{"formula": "aluminum nitride (AlN)", "sg": "P6_3mc", "case": "ordered alloy formed by replacing 1 out of every 8 Al atoms with Si, B4 parent lattice, cell formula Al7SiN8, cell symmetry P3m1, total charge 0", "xc": "r2SCAN", "remark": "good to about 1 Å³", "ΔV per Si atom vs. the undoped host [Å^3]": -0.7}